DFT results

| formula | space group | case | theory | remark | result |
|---|---|---|---|---|---|
| Si | Fd-3m | Sb on Si's site at the 90° Shockley partial, Burgers vector 1/6⟨112⟩, line along ⟨110⟩, glide plane (111), core structure: glide set, with the single-period reconstruction, one defect per 15.4 Å of line | r2SCAN | not checked against measurements | transition level above the bulk valence band (+1/0, at the core) 0.53 eV |
| GaAs | F-43m | Cu on Ga's site at the As core of the 30° Shockley partial, Burgers vector 1/6⟨112⟩, line along ⟨110⟩, glide plane (111), core structure: glide set, with its core atoms paired along the line, one defect per 16.0 Å of line | r2SCAN | not checked against measurements; includes the potential of a charged line, which depends on the cell | transition level above the bulk valence band (0/-1, at the core) 0.18 eV; transition level above the bulk valence band (-1/-2, at the core) 0.54 eV |
| SiC | P6_3mc | Ti substituting for Si at the 30° Si-core basal Shockley partial, 4H polytype, Burgers vector 1/3⟨1-100⟩, line along ⟨11-20⟩, glide plane (0001), core structure: glide set, with its core atoms paired along the line, one defect per 12.3 Å of line | r2SCAN | not checked against measurements | transition level above the bulk valence band (0/-1, at the core) 2.32 eV |
| GaN | P6_3mc | interstitial magnesium at an undissociated basal-plane screw dislocation, Burgers vector 1/3⟨11-20⟩, line along ⟨11-20⟩, core structure: shuffle set, in the middle of a six-membered ring, one defect per 12.7 Å of line | r2SCAN | not checked against measurements | transition level above the bulk valence band (+2/+1, at the core) 0.82 eV; transition level above the bulk valence band (+1/0, at the core) 1.13 eV |